Fe2NiRu5 in I4/mmm was studied in MS0, where its theoretical bandgap equals 0.00 eV.